Computed values

tetragonal Cs2AgSnCl6 (I4/mmm, #139) by r2SCAN+rVV10 => density of states at the Fermi level 0.13 per eV per atom
rhombohedral Pd3Zn2Al2 (R-3m, #166) by DFT (r2SCAN) => density of states at the Fermi level 0.24 per eV per atom
Ti8MnGa2 (Immm) by DFT (r2SCAN) => density of states at the Fermi level 0.59 per eV per atom
rhombohedral Nb3Fe8Ni (R3m, #160) by DFT (r2SCAN) => density of states at the Fermi level 0.96 per eV per atom